Simulation summary

According to r2SCAN molecular dynamics, the recoil ejection of SiF3 from the surface of (2×1)-reconstructed Si(100) surface with one H per dimer atom, to which 5.1 HF per nm² are then added (5.412 eV of recoil energy imparted along the outward normal to the entire SiF3 moiety, attached via 1 Si–Si bond with its Si lying 1.48 Å beneath the topmost atom, 1.18 nm² simulation cell, 0 K, single run) has a pull-back force on SiF3 at 14.8 fs of 1.71 eV/Å, a pull-back force on SiF3 at 31.3 fs of 2.09 eV/Å, a pull-back force on SiF3 at 49.3 fs of 2.17 eV/Å, a pull-back force on SiF3 at 71.8 fs of 2.10 eV/Å, a pull-back force on SiF3 at 100.3 fs of 1.78 eV/Å and a pull-back force on SiF3 at 164.8 fs of 0.34 eV/Å.
According to PBEsol, Ge substituting for Rh at the Σ5 (310)[001] symmetric tilt grain boundary in CsCl-type RhAl (one solute atom per 0.84 nm²) (remark: not checked against measurements) has a Rice-Wang change in work of separation per solute atom, solute at its most stable site on either fracture surface (negative if embrittling) of -2.42 eV.
At the r2SCAN level, a Ga atom (bonded to 4 O; 3.26 Å from the defect) at an O vacancy holding one H (charge +1; as H on metal; the missing O was bonded to 1 In, 1 Ga and 2 Zn; nearest metals Zn at 1.9 Å, Zn at 1.9 Å, In at 2.2 Å, Ga at 2.5 Å and Ga at 3.6 Å) in amorphous 1:4:1 indium-gallium-zinc oxide (remark: such values missed their lab check; a learned potential made the glass) shows a quadrupole interaction constant C_Q of the ⁷¹Ga nucleus of -5.7 MHz and an asymmetry parameter η of the electric field gradient tensor of 0.62.
According to optB88-vdW//rev-vdW-DF2, the reaction Ru(acac)3* + O* → Ru(CH3C(O)CHC(CH2)O)(acac)2* + OH* on Ru(10-15) precovered with 5.9 O per nm² (1.69 nm² cell, acac: acetylacetonate) (remark: the same calculation in rev-vdW-DF2 missed its lab check on clean surfaces' barriers; the layer rearranges into a higher form than its reference, and a lower one may exist; the search may have missed a lower arrangement of the layer) has an activation barrier with respect to the separately adsorbed reactants of 1.19 eV.
At the r2SCAN level, O-site Cl in cubic lanthana (remark: this charge state isn't settled) shows a Cl–La nearest-neighbour bond length for charge 0 of 2.71 angstrom and a displacement of Cl from the lattice site in charge state 0 of 0.46 angstrom.
At the r2SCAN+rVV10 level, an O vacancy in the near-interface region of amorphous HfO2 on a single WSe2 layer (6.3 Å from interface 1 in a-HfO2, coordinated by 3 Hf) (remark: one site in one model; a nearby site is lower; a lower state of another sort isn't counted; includes a wider rearrangement of the stack; not converged with the cell's size; a lower structure may be missing; the same calculation in HSE06 missed its lab check) shows a U_eff (q = +1) of 0.12 eV.
At the r2SCAN level, C on N's site next to Ca on Al's site in wurtzite AlN (P63mc) (in its lowest form at each charge) (remark: the pair may not be bound; not checked against measurements) shows a minimum eigenvalue of the elastic dipole tensor P(q = -2), electron chemical potential at the VBM (positive for a defect that expands the host) of 1.8 eV, an intermediate principal component of the defect elastic dipole in charge state -2, Fermi energy at the valence-band maximum, positive for a defect that expands the host of 34.4 eV and a largest principal elastic dipole component, q = -2, Fermi level referenced to and set at the VBM (positive sign for lattice dilation) of 34.4 eV.
According to r2SCAN ΔSCF on r2SCAN+rVV10 geometries, an N atom (bonded to 2 C and Hf; one of 2 alike) of intact adsorbed Hf(NMe2)4 on bare GaAs (110) substrate (surface coverage 0.74 nm⁻²) (remark: not checked against measurements) has a core-level shift (CLS) of N 1s referenced to the N atom with 2 C and one Hf as nearest neighbors in an isolated Hf(NMe2)4 molecule of 0.19 eV, a nitrogen 1s chemical shift (initial-state part, relative to nitrogen bonded to 2 C and Hf in TDMAH vapour) of 1.53 eV and a screening component of ΔEB(N 1s) vs. N bound to 2 C and Hf in TDMAH vapor of -1.34 eV.